With r2SCAN+rVV10, we obtain for an inhibitor layer of butanethiol (bound by BuSH → C4H9S* + ½ H2) on O-precovered Ru(0001) (θ = 0.25 ML, hcp hollows, 2×2 structure) (grafting density 0.6 molecules/nm², 1.76 nm² simulation cell) a work function of 4.68 eV.